Computed values

SrLi2GeS2Se2 [C2] was studied in DFT (r2SCAN), where its mean bond length between the Li site and its 5 nearest neighbours equals 2.784 Å. LiTe2S [Cm] was studied in DFT (r2SCAN), where its mean bond length between the Li site and its 5 nearest neighbours equals 2.765 Å.